Calculated properties

crystal; space group; case; theory; remark; result
TiMo3S5Se3; P3m1; -; GFN1-xTB (tight binding); doubtful: it relaxed to a cell whose proportions differ from the given one's by over 8%; average DOS within approximately ±0.4 eV of the Fermi level 0.219 states/eV per atom
Ga2TeS; C2/m; sheet, 1 layer; PET-OMAD-S+D3(BJ) (machine-learned potential); -; formation energy from the elements -0.37 eV atom⁻¹
Cd6STe5; C222; Sb substituting for Te (site 1 of 3), 1 in 20; r²SCAN; -; "a 6.469 Å; b-axis lattice constant 19.36 Å; c-axis lattice parameter 6.397 Å; average distance from the impurity site to the 4 nearest atoms 2.802 Å; ΔV_atom/V_atom -0.049 %"
Al4 Sr1 Y1; #216; neutral Al vacancy (V(Al)), pure-element reservoirs, 24-atom supercell; HSE06; doubtful: it includes the strain energy of another functional's geometry; formation energy E_f 1.73 eV
In2 Ir1 O6; #136; (001) slab, 9.8 Å thick; r²SCAN; -; magnetic moment 0.33 μB/atom
Cd1 Hg4 S1 Te6 Zn2; #8; -; PET-MAD-S 1.6 (machine-learned potential); -; bulk modulus B0 43 GPa
Ag1 Ge1 Rh1 S4; #74; neutral antisite S on the Ge sublattice (S(Ge)), 28-atom supercell; DD-r²SCANH; -; "computed width of the largest electronic gap close to EF 1.033 eV; computed HOMO-LUMO gap 1.033 eV"
Sc2Ir5P2; P4/mmm; Au substituting for Ir (14-fold site), 1 in 20; HSE06; -; average DOS within approximately ±0.4 eV of the Fermi level 0.201 states/eV per atom
Ge7S2Se4Te; R3m; Sb substituting for Te, 1 in 4; r²SCAN; -; substitutional energy 0.58 eV
Ge1 S1 Y1; #129; (101) slab, 6.9 Å thick; PET-OMat-S (machine-learned potential); -; specific surface energy 0.71 J/m²
Hf4 S9 Se1 Zr1; #156; neutral interstitial Hf (Hf(i)), 60-atom supercell; r²SCAN; doubtful; net spin magnetic moment per cell 0.001 Bohr magnetons
Cr2 N5 Ti3; #71; (001) slab, 21.9 Å thick; PBEsol; -; E_vac − EF 3.43 eV